Calculated properties

Crystal, Space group, Case, Functional, Remark, Result
CsCl-type VRu, -, "Mo_{Ru} center, 1 in 16", HSE06, -, substitution energy -1.24 eV
Ba2O, P4/nmm, "(100) facet, 12.6 Å film", AM05, -, density of states within about 0.2 eV of the Fermi level 0.795 states/eV per atom
SiSn, Pmna, "Ga_{Sn} center, 1 in 16", PBEsol, -, density of states within about 0.4 eV of the Fermi level 0.124 states/eV per atom
TiTaMn, I4mm, -, PBEsol, -, volume 14.5 Å³/atom
In3PSb2, P3m1, "In_{P}^{×} center (site 1 of 2), 36-atom cell, from the pure elements", PBEsol, doubtful, formation energy 1.42 eV
Sn4GeSi7, P1, "Bi_{Sn} center (site 2 of 4), 1 in 12", MACE-MPA-0 (machine-learned potential), -, substitution energy 0.42 eV
MnPt5P, P4/mmm, "P_{i}^{×} center, 28-atom cell", vdW-DF2, -, density of states within about 0.4 eV of the Fermi level 0.413 states/eV per atom; spin polarisation near the Fermi level 9.34 %; net spin moment of the cell 17.09 μB; largest spin moment on one atom 3.812 μB
GaAlP2, C2/m, "(100) facet, 19.3 Å film", r2SCAN+D4, -, electron affinity 3.94 eV
Ti3Mo2Al2C3, R3m, "O_{i}^{×} center, 40-atom cell", r2SCAN, -, density of states within about 0.4 eV of the Fermi level 0.435 states/eV per atom
SrCrMn2F8, Cmmm, "(100) facet, 7.0 Å film", r2SCAN, not the ground state, ionization potential 3.93 eV
Ir2AuSi2, I4/mmm, -, PBEsol, -, density of states within about 0.2 eV of the Fermi level 0.189 states/eV per atom; shear modulus (Hill average) 74.46 GPa; Young's modulus (Hill average) 199.6 GPa; elastic constant C11 256.4 GPa; elastic constant C12 175.6 GPa; elastic constant C13 163.7 GPa
stannite-type MgCu2SnSe4, -, "In_{Sn} center, 1 in 4", r2SCAN, -, lattice constant a 5.779 Å; lattice constant c 11.49 Å; mean distance from the doped site to its 4 nearest neighbours 2.596 Å; change in volume per atom -0.078 %
MgZr3Ir2NiAl2, Amm2, -, TM, -, density of states within about 0.4 eV of the Fermi level 0.639 states/eV per atom
Y2Co2Zn, P4/mbm, "Cd_{Zn} center, 1 in 6", r2SCAN, doubtful: two programs disagree under PBEsol, net spin moment of the cell 11.55 μB; largest spin moment on one atom 1.562 μB
Ca2MnGaO5, Cm, "N_{O} center (next to 1 Ga), 1 in 20", PBEsol, -, density of states within about 0.4 eV of the Fermi level 0.091 states/eV per atom; spin polarisation near the Fermi level 75.05 %; net spin moment of the cell 14.98 μB; largest spin moment on one atom 3.238 μB
Ta2VRu5, Pbam, "Ta_{V}^{×} center, 32-atom cell", LDA, -, density of states within about 0.4 eV of the Fermi level 0.564 states/eV per atom
Ti2WIn, P4/mmm, "Ti_{In}^{×} center, 32-atom cell, from the pure elements", r2SCAN+SOC, -, formation energy 1.22 eV
YbPdPb, P-62m, "(10-10) surface, 20.3 Å film", HSE12s, doubtful, density of states within about 0.2 eV of the Fermi level 0.411 states/eV per atom
V12MnAl3, Pmmm, "v_{V}^{×} center (site 1 of 5), 32-atom cell, from the pure elements", PET-OMAD-S (machine-learned potential), -, formation energy 2.83 eV
HgTlCl, P4/nmm, "(100) surface, 10.9 Å film", HSE12, -, computed smallest direct gap 2.240 eV
Cs3AgF4, Immm, "V_{Ag}^{×} center, 32-atom cell", PBEsol, -, net spin moment of the cell 1 μB; largest spin moment on one atom 0.323 μB
MgY2Te4, C2/m, "(010) surface, 10.6 Å film", HSE06, -, electron affinity 3.66 eV
KNbO3, P4mm, "Na_{K} center, 1 in 8", HSE06, -, computed widest gap near the Fermi level 2.979 eV; computed gap between filled and empty levels 2.979 eV
Sc2O2ClBr, Pmm2, "nanosheet, 2 layers", rVV10, -, electron effective mass 1.21 m_e